[r²SCAN] YIn2AlN4 in Pm: calculated smallest direct gap = 1.331 eV
[PET-OMAD-S (machine-learned potential)] Ti6Si2As in P-62m: bulk modulus = 141 GPa
[HSE] Al3BAs3Sb in P3m1 (remark: doubtful: differences from other cells or methods may come from unequal k-meshes, smearings or other settings): lowest optical phonon at the zone centre (negative if imaginary) = 49.99 cm⁻¹
[SG4] Ca2RhZn3 in R-3m: density of states within about 0.2 eV of the Fermi level = 0.627 states/eV per atom
[HSEsol] Mn2AlGe in I4mm, +2% uniaxial strain along [110], other dimensions held: mean Fermi velocity = 3.706 10⁵ m/s, energy relative to the unstrained cell = 5.442 meV/atom, uniaxial stress, positive in tension = 6.694 GPa
[GGA-PBEsol] Ba2CdH6 in Fm-3m: lowest optical phonon at the zone centre (negative if imaginary) = 98.61 cm⁻¹, mean electronic relative permittivity = 6.117, long-wavelength refractive index (mean over directions) = 2.473, birefringence (extraordinary less ordinary index) = 0.000
[r²SCAN] Hg6S3SeTe2 in P3m1: density = 7.635 g/cm³, mean distance to the nearest neighbour = 2.646 Å, lattice constant a = 4.371 Å, lattice constant c = 21.47 Å, mean distance from the Hg site to its 4 nearest neighbours = 2.685 Å
[BLYP] K3In2Br5 in I4/mmm: elastic constant C13 = 7.83 GPa, elastic constant C33 = 35.72 GPa, elastic constant C44 = 5.33 GPa, Poisson's ratio (Hill average) = 0.297, longitudinal speed of sound in a polycrystal = 2.939 km/s, transverse speed of sound in a polycrystal = 1.579 km/s
[r²SCAN] Ba2CaLaSb2 in P-4m2, with the lattice vectors of Ba2CaScSb2: mean distance to the nearest neighbour = 3.389 Å, mean distance from the La site to its 8 nearest neighbours = 3.362 Å
[DD-RSH-CAM] pyrite-type SnO2 in Pa-3, +1% uniaxial strain along [111], other dimensions held: calculated band gap = 3.6 eV [lab value: unstrained SnO2 (phase not stated): band gap = 3.5 eV (before swift heavy ion irradiation)]
[GGA-PBEsol] ordered In0.8Al0.2P in R3m: hole mass (harmonic mean over directions) = 0.173 m_e, shear modulus (Hill average) = 34.26 GPa, Young's modulus (Hill average) = 88.39 GPa, elastic constant C11 = 122.6 GPa, elastic constant C12 = 47.33 GPa
[DFT-LDA] Zr4Ru in I4/m: density of states within about 0.2 eV of the Fermi level = 1.148 states/eV per atom
[r²SCAN] Ba2PBr in R-3m, with the lattice vectors of Ba2PCl: calculated smallest direct gap = 1.369 eV
[HSE] ordered Cd0.75Zn0.25Pt in I4/mmm: density of states within about 0.2 eV of the Fermi level = 0.191 states/eV per atom
[rVV10] CH2As4 in Pm: density = 4.123 g/cm³, mean distance to the nearest neighbour = 1.742 Å, lattice constant a = 6.310 Å, lattice constant b = 3.564 Å, lattice constant c = 6.345 Å, β of the conventional cell = 117.7 °
[HSE] Mn4Fe2AlPb in I4/mmm (remark: doubtful): volume = 17 Å³ per atom